Within WC, BiPTe (Pnma) is found to have a density of states N(E) averaged over approximately EF ± 0.4 eV of 0.236 states/eV per atom.
NbSn₂Se₆ (C2/m, No. 12) (under 1 GPa pressure) was studied in rVV10, where its calculated E_gap equals 0.0 eV.
Within HSE06, CuSnBiSb (Pm, No. 6) is found to have a calculated E_gap of 0.0 eV.
Y2PdPb (P21/m) was studied in PBEsol, where its V/N equals 25 Å^3/atom.
MnPd (P4/mmm, No. 123) (under biaxial strain of +3% in the (001) plane, other dimensions fixed) was studied in SevenNet-0 (machine-learned potential) (remark: not the ground state), where its strain energy Es equals 23.28 meV/atom and its avg. in-plane stress (+ = tension) equals 7.781 GPa.
Within PET-OMat-S (machine-learned potential), MoNi7 (P-6m2) is found to have a C44 of 65.46 GPa, an isotropic Poisson ratio (VRH) of 0.329, a polycrystalline longitudinal sound velocity of 5.907 km/s, a polycrystalline shear wave velocity of 2.983 km/s and a θD from the mean sound velocity of 443.7 K.
Within PET-OMat-S (machine-learned potential), Sn₃Zn₂Te₅ (R3̄m, No. 166) is found to have a heat of formation of -0.2 eV per atom.
Within HSE06, Zr2FeSi2 (C2/m) (-1.5% uniaxial strain along [001]) is found to have a V/N of 16 Å^3/atom.